{"compound": "a 4-atom Zn cluster on bare GaAs(110)", "system": "lowest flat-lying form", "method": "r2SCAN+rVV10", "remark": "the flat form isn't level", "r_min(Zn-Zn) within the cluster [angstrom]": 2.50, "shortest interatomic distance to Ga in the surface [angstrom]": 2.46, "Q_Bader of the cluster [e]": 0.68, "Hirshfeld-partitioned net spin moment on the supported cluster [Bohr magnetons]": 0.0, "adhesion energy of the cluster to the support, without cluster relaxation energy (positive = attractive) [eV]": 3.91}
{"compound": "a 4-atom Zn cluster on bare Si(100), with buckled dimers (p(2×2))", "system": "lowest flat-lying form", "method": "r2SCAN+rVV10", "r_min(Zn-Zn) within the cluster [angstrom]": 2.44, "shortest interatomic distance to Si in the surface [angstrom]": 2.42, "Q_Bader of the cluster [e]": 0.78, "Hirshfeld-partitioned net spin moment on the supported cluster [Bohr magnetons]": 0.0, "adhesion energy of the cluster to the support, without cluster relaxation energy (positive = attractive) [eV]": 6.26}
{"compound": "a 2-atom Zn cluster on bare NiAl(110)", "system": "lowest flat-lying form", "method": "r2SCAN+rVV10", "r_min(Zn-Zn) within the cluster [angstrom]": 2.69, "shortest interatomic distance to Ni in the surface [angstrom]": 2.36, "Q_Bader of the cluster [e]": 0.06, "Hirshfeld-partitioned net spin moment on the supported cluster [Bohr magnetons]": 0.0, "adhesion energy of the cluster to the support, without cluster relaxation energy (positive = attractive) [eV]": 3.03}
{"compound": "cluster of 5 Zn atoms on Cu(111)", "system": "most stable structure that is 3D or stands on the surface", "method": "r2SCAN+rVV10", "r_min(Zn-Zn) within the cluster [angstrom]": 2.48, "shortest interatomic distance to Cu in the surface [angstrom]": 2.41, "Q_Bader of the cluster [e]": 0.57, "Hirshfeld-partitioned net spin moment on the supported cluster [Bohr magnetons]": 0.0, "adhesion energy of the cluster to the support, without cluster relaxation energy (positive = attractive) [eV]": 6.86}